hcp Mg (space group P63/mmc), at 0.5 GPa by DFT-PBEsol → unit-cell parameter a 3.156 Å, lattice constant c 5.147 Å, theoretical density 1.818 g/cm3, mean NN distance 3.153 Å, shortest Mg–X distance (X in the first shell) 3.153 Å, largest Mg–ligand distance in the first coordination shell 3.156 Å [observed: Mg (HCP, P63/mmc) at ambient pressure: density 1.74 g/cm³ (298 K); Mg (hcp, P63/mmc) at ambient pressure: a = 3.209, c = 5.209 Å]
RbO2 (space group I4/mmm) by DFT-PBEsol → unit-cell parameter a 4.072 Å, lattice constant c 6.800 Å, theoretical density 3.459 g/cm3, mean NN distance 1.798 Å [observed: a = 4.24, c = 7.03 Å (tetragonal CaC2 type); RbO2 (tetragonal, I4/mmm): density 3 g/cm³ (298 K)]